Simulation summary

crystal  system  theory  remark  result
aqueous cleavage of the Si-N bond of Si(OH)3-NH2 (a cluster model of silicon nitride) by water (helped by acetic acid)  3 added explicit waters, c(etchant) = 1 mol/L, along the associative path  ωB97M-V/C-PCM//B3LYP-D4  this method missed its lab check; the change with temperature is unreliable; ωB97M-V's Si-N barriers are far below those from measured etch rates  log10 of the pseudo-first-order Eyring rate constant per bond in s⁻¹ at 80 °C and 1 mol/L etchant 7.6
Si-Si bond cleavage in Si(OH)F$_{2}$-SiH$_{3}$ (a cluster model of silicon) by OH⁻ in aqueous solution  3 added explicit waters, c(etchant) = 1 mol/L, along the associative path  DLPNO-CCSD(T)/CBS//B3LYP-D4 plus ωB97M-V/SMD solvation  this method missed its lab check; the change with temperature is unreliable  log10 of the pseudo-first-order Eyring rate constant per bond in s⁻¹ at 80 °C and 1 mol/L etchant 3.7
aqueous cleavage of the Si-H bond of SiH-H on an edge of a ten-atom cage cut from silicon and capped with H, as on a (100) face (a cluster model of silicon) by water  microsolvated by 3 additional waters, in pure water, direct adduct-free channel  r2SCAN-D4/SMD//B3LYP-D4  this method missed its lab check; the change with temperature is unreliable  log10 of the Eyring rate constant per bond (s⁻¹) in pure water at 80 °C -4.9; log10 of the Eyring rate constant per bond (s⁻¹) in pure water at 160 °C -3.3
the aqueous cleavage of the Si-Si bond of SiH2(OH)-Si(OH)3 (a cluster model of silicon) by OH⁻  3 further explicit waters, etchant at 1 mol/L, associative path  r2SCAN-D4/SMD//B3LYP-D4  this method missed its lab check; the change with temperature is unreliable  log10 of the pseudo-first-order Eyring rate constant per bond in s⁻¹ at 80 °C and 1 mol/L etchant 2.8
aqueous cleavage of the Si-O bond of Si(OCH3)2(CH=CH2)-OCH3 by acid hydrolysis with H3O⁺  3 added explicit waters, c(etchant) = 1 mol/L, along the associative path  LC-ωPBE-D3(BJ)/SMD//B3LYP-D4  this method missed its lab check; the change with temperature is unreliable; probably too high, as the hydronium must stay beside the bond  log10 of the pseudo-first-order Eyring rate constant per bond in s⁻¹ at 80 °C and 1 mol/L etchant -0.8; log10 of the pseudo-first-order Eyring rate constant per bond in s⁻¹ at 160 °C and 1 mol/L etchant 0.0
aqueous cleavage of the Si-N bond of Si(NHSiH3)3-NH2 (a cluster model of silicon nitride) by NH2OH (by its O)  3 added explicit waters, c(etchant) = 1 mol/L, along the associative path  LC-ωPBE-D3(BJ)/SMD//B3LYP-D4  this method missed its lab check; the change with temperature is unreliable; ωB97M-V's Si-N barriers are far below those from measured etch rates  log10 of the pseudo-first-order Eyring rate constant per bond in s⁻¹ at 80 °C and 1 mol/L etchant 1.0
Si-Si bond cleavage in SiH$_{2}$(OH)-Si(SiH$_{3}$)$_{3}$ (a cluster model of silicon) by F⁻ in aqueous solution  3 added explicit waters, c(etchant) = 1 mol/L, along the associative path  r2SCAN-D4/SMD//B3LYP-D4  this method missed its lab check; the change with temperature is unreliable; B3LYP-D4 and ωB97M-V disagree, so the saddle may be misplaced  log10 of the pseudo-first-order Eyring rate constant per bond in s⁻¹ at 80 °C and 1 mol/L etchant 4.8
Si(NH$_{2}$)$_{2}$F-NHSiH$_{3}$ + HF reaction in water (Si–N bond breaking, silicon nitride cluster model)  1 further explicit water, etchant at 1 mol/L, associative path  DLPNO-CCSD(T)/CBS//B3LYP-D4 plus ωB97M-V/SMD solvation  this method missed its lab check; the change with temperature is unreliable; probably overstates the barrier, as another protonated group would leave first; ωB97M-V's Si-N barriers are far below those from measured etch rates  log10 of the pseudo-first-order Eyring rate constant per bond in s⁻¹ at 80 °C and 1 mol/L etchant -0.7